DFT results

r2SCAN predicts that a sheet of SnSiF8 has an EA of 6.1 eV.
PBEsol gives Ba₂O₆TiZr (space group P4/mmm) (+3% uniaxial strain along [110]) a total energy per atom referenced to zero strain of 9.269 meV/atom and a tension-positive uniaxial stress of 7.181 GPa.